First-principles data

| compound | symmetry | system | functional | remark | local spin population from Voronoi analysis [electrons] |
|---|---|---|---|---|---|
| diamond cubic Si | Fd-3m, No. 227 | tin–carbon defect pair (Sn_Si–Cᵢ), charge -1, spin 1/2, about Cs symmetry, nucleus: Sn with 4 Si at 2.55 to 2.63 Å, part of the defect, 3.24 Å from the atom with the most spin | DD-PBE0 on HSE06 geometries | probably depends on the cell's size | 0.030 |